Calculated properties

formula & symmetry & functional & result & expt. \\
\hline
VIBr2 & No. 63 & r2SCAN+rVV10 & D_calc 4.57 g/cc; energy above the convex hull of competing phases 25 meV per atom; cohesion energy 3.32 eV atom⁻¹ & - \\
Ba2CoTi2O7 & P-421m & r2SCAN+U & D_calc 4.39 g/cc; energy above the convex hull of competing phases 61 meV per atom & - \\
NiPd2F6 & No. 162 & r2SCAN+U & D_calc 5.68 g/cc; energy above the convex hull of competing phases 51 meV per atom & - \\
La2AlMoO6 & No. 14 & DFT (r2SCAN) & D_calc 6.79 g/cc; cohesion energy 6.56 eV atom⁻¹ & - \\
HfMnFe & Imma & DFT-PBEsol & D_calc 11.84 g/cc; Fermi-level density of states 0.88 per eV per atom & - \\
anti-Ruddlesden–Popper Ca4Bi2O & - & DFT (r2SCAN) & D_calc 5.33 g/cc; energy above the convex hull of competing phases -73 meV per atom; cohesion energy 3.98 eV atom⁻¹ & - \\
AgInOCl2 & No. 63 & r2SCAN+rVV10 & D_calc 5.14 g/cc; energy above the convex hull of competing phases 23 meV per atom; cohesion energy 3.53 eV atom⁻¹ & - \\
ZrMn4P2 & No. 136 & DFT (r2SCAN) & D_calc 6.71 g/cc; energy above the convex hull of competing phases 39 meV per atom; cohesion energy 4.31 eV atom⁻¹; Fermi-level density of states 0.67 per eV per atom & - \\
Li3Fe2O5 & No. 12 & PBE+U & D_calc 3.88 g/cc & - \\
Sm2O2Te & I4/mmm & DFT-PBE & D_calc 7.38 g/cc; energy above the convex hull of competing phases -132 meV per atom & - \\
FeSnF6 & No. 2 & r2SCAN+U & D_calc 4.36 g/cc; energy above the convex hull of competing phases -47 meV per atom & - \\
Rb2NaRhF6 & Fm-3m & DFT-PBE & D_calc 4.21 g/cc; energy above the convex hull of competing phases -61 meV per atom; cohesion energy 3.91 eV atom⁻¹ & density = 4.42 g/cm³ (elpasolite, powder) \\
NaNO3 & No. 63 & DFT (r2SCAN) & D_calc 1.87 g/cc; energy above the convex hull of competing phases 68 meV per atom; cohesion energy 3.81 eV atom⁻¹ & NaNO3 (R-3c): cohesive energy = 1795.4 kJ/mol (298 K); NaNO3 (trigonal, R-3c): density = 2.26 g/cm³ (single crystal) \\
CaTi2O5 & No. 59 & DFT (r2SCAN) & D_calc 3.49 g/cc; energy above the convex hull of competing phases 17 meV per atom; cohesion energy 6.59 eV atom⁻¹ & - \\
ScCoSn & P63mc & DFT (r2SCAN) & D_calc 6.72 g/cc; energy above the convex hull of competing phases 43 meV per atom; cohesion energy 4.43 eV atom⁻¹; Fermi-level density of states 0.47 per eV per atom & - \\
Sc3ZnB4 & No. 187 & DFT (r2SCAN) & D_calc 4.04 g/cc; energy above the convex hull of competing phases 89 meV per atom; cohesion energy 5.48 eV atom⁻¹; Fermi-level density of states 0.53 per eV per atom & - \\